formula; symmetry; theory; calculated band-gap energy [eV]
CuGa₅Te₈; P4̄2m; hybrid DFT (HSE06); 1.0